Q: What does r²SCAN give for ZrTi2Sb (Cmcm)?
A: The density of states at the Fermi level is 0.51 per eV per atom.

Q: What does r²SCAN+rVV10 give for Y2MnFeCl2 (#156)?
A: The density of states at the Fermi level is 0.24 per eV per atom.

Task: estimate the r²SCAN result for CaAuIn4 (#51).
Answer: density of states at the Fermi level 0.39 per eV per atom

Task: estimate the r²SCAN result for La2Au4GaAl3 (P-4m2).
Answer: density of states at the Fermi level 0.52 per eV per atom

Task: estimate the r²SCAN result for Sc2PSe (R-3m).
Answer: density of states at the Fermi level 0.39 per eV per atom

Q: What does r²SCAN give for La2Ag3Ga (#25)?
A: The density of states at the Fermi level is 0.65 per eV per atom.

Q: What does r²SCAN give for Mg3VAu12 (#123)?
A: The density of states at the Fermi level is 0.42 per eV per atom.

Task: estimate the r²SCAN result for Sr2MgAu2 (#127).
Answer: density of states at the Fermi level 0.54 per eV per atom

Task: estimate the r²SCAN result for Mg2Ag2Zn3 (#12).
Answer: density of states at the Fermi level 0.27 per eV per atom

Q: What does r²SCAN give for CuNiTe4 (#12)?
A: The density of states at the Fermi level is 0.44 per eV per atom.

Q: What does r²SCAN give for Nb4GaC2S (#187)?
A: The density of states at the Fermi level is 0.33 per eV per atom.

Q: What does r²SCAN give for KAgF5 (#12)?
A: The density of states at the Fermi level is 0.074 per eV per atom.

Q: What does r²SCAN give for La3Ir2Cu3 (#63)?
A: The density of states at the Fermi level is 0.57 per eV per atom.

Q: What does r²SCAN give for VRhGa (#194)?
A: The density of states at the Fermi level is 0.58 per eV per atom.

Task: estimate the r²SCAN+rVV10 result for SbTe (#164).
Answer: density of states at the Fermi level 0.018 per eV per atom

Task: estimate the r²SCAN result for Cu5Ag2 (#12).
Answer: density of states at the Fermi level 0.28 per eV per atom

Task: estimate the r²SCAN+rVV10 result for Cs2NiMnS4 (#70).
Answer: density of states at the Fermi level 0.34 per eV per atom

Task: estimate the r²SCAN result for MnPt4Zn3 (#139).
Answer: density of states at the Fermi level 0.21 per eV per atom

Q: What does r²SCAN give for NiZn8Ga2 (#12)?
A: The density of states at the Fermi level is 0.23 per eV per atom.

Q: What does r²SCAN give for SrCoSn3 (I4mm)?
A: The density of states at the Fermi level is 0.43 per eV per atom.

Task: estimate the r²SCAN+rVV10 result for CsAg2ReBr8 (#2).
Answer: density of states at the Fermi level 0.35 per eV per atom

Task: estimate the r²SCAN result for Y6GeS4 (#63).
Answer: density of states at the Fermi level 0.44 per eV per atom

Q: What does r²SCAN give for ScZnGe (#194)?
A: The density of states at the Fermi level is 0.17 per eV per atom.

Q: What does r²SCAN give for Y3Rh9Sn3Si2 (#189)?
A: The density of states at the Fermi level is 0.18 per eV per atom.

Q: What does r²SCAN give for CoRh3Pt2 (#12)?
A: The density of states at the Fermi level is 1.17 per eV per atom.

Task: estimate the r²SCAN result for ScCoSn (#129).
Answer: density of states at the Fermi level 0.52 per eV per atom

Q: What does r²SCAN give for Ni8RhIr2 (#12)?
A: The density of states at the Fermi level is 1.04 per eV per atom.

Task: estimate the r²SCAN result for SrCa2MgRh (P4/mmm).
Answer: density of states at the Fermi level 0.63 per eV per atom

Task: estimate the r²SCAN+rVV10 result for BaLaAu2Sb2 (#194).
Answer: density of states at the Fermi level 0.38 per eV per atom

Q: What does r²SCAN give for Ti4Ta2Al3C3 (#15)?
A: The density of states at the Fermi level is 0.35 per eV per atom.

Q: What does r²SCAN give for Zr6IrZn3 (#11)?
A: The density of states at the Fermi level is 0.73 per eV per atom.

Task: estimate the r²SCAN result for Au5Si (#8).
Answer: density of states at the Fermi level 0.25 per eV per atom